Simulation summary

Hf₅NbC₆ (P-3m1, No. 164) by r²SCAN → volume per atom 12.3 Å^3/atom
In₂(CN₂)₃ (R-3c, No. 167) by HSE → net magnetic moment μ 0.00 Bohr magnetons per atom
Ge₉Te₂ (P-4m2, No. 115) by r2SCAN+rVV10 → net magnetic moment μ 0.00 Bohr magnetons per atom
SrAcMgAsO6 (P4/nmm), neutral O vacancy, O-rich by r²SCAN → formation enthalpy 4.49 eV